Computed values

Compound & Space group & Case & Method & Density of states within about 0.4 eV of the Fermi energy [states/eV per atom] \\
\hline
intermetallic CaNi4Al8 & C2/m & H(i)^0 defect, 26 atoms/cell & HSE06 hybrid DFT & 0.231 \\
intermetallic Y4Rh3Pd & P4/mmm & Rh(Pd)^0 defect, 32 atoms/cell & r2SCAN meta-GGA & 0.482 \\